Computed values

Q: What does r2SCAN meta-GGA give for calcium imide (CaNH) (Pnma)?
A: The hole effective mass along the a axis is 0.30 mₑ, the hole effective mass along the b axis is 1.4 mₑ and the hole eff. mass (c direction) is 3.5 mₑ.

Task: estimate the r2SCAN meta-GGA result for Mg$_{3}$Al$_{2}$N$_{4}$ (C2/c).
Answer: hole eff. mass (18° from bc-plane normal) 0.73 mₑ, hole effective mass along the b axis 3.8 mₑ and hole effective mass m$_{h}$* at 18° from [001] 5.2 mₑ

Task: estimate the r²SCAN+rVV10 result for Ba2GeBi2 (P21/c).
Answer: hole effective mass along the b axis 0.28 mₑ, hole eff. mass (5° from [101]) 0.43 mₑ and hole eff. mass (13° from [10$\bar{1}$]) 0.98 mₑ

Task: estimate the r²SCAN+rVV10 result for EuAt$_{2}$ (P$\bar{3}$m1).
Answer: m$_{h}$ (∥ ab) 11 mₑ

Q: What does r²SCAN+rVV10 give for Bi$_{3}$InTe$_{6}$ (Cmc2$_{1}$)?
A: The hole effective mass along the a axis is 0.23 mₑ, the hole eff. mass (c direction) is 1.3 mₑ and the hole effective mass along the b axis is 1.8 mₑ.

Q: What does r2SCAN meta-GGA give for Sr$_{2}$YF$_{8}$ (P$\bar{1}$)?
A: The hole effective mass along [01$\bar{1}$] is 3.9 mₑ.

Task: estimate the r²SCAN+rVV10 result for C$_{14}$H$_{10}$O$_{4}$Sn (P$\bar{1}$).
Answer: hole eff. mass (3° from [101]) 3.4 mₑ, hole eff. mass (23° from [10$\bar{1}$]) 9.3 mₑ and m$_{h}$* (5° from b*) 29 mₑ

Task: estimate the r²SCAN+rVV10 result for HgMnGa4Se8 (C2).
Answer: hole effective mass along the b axis 1.9 mₑ, hole eff. mass (22° from [10$\bar{1}$]) 2.2 mₑ and hole eff. mass (22° from [101]) 2.7 mₑ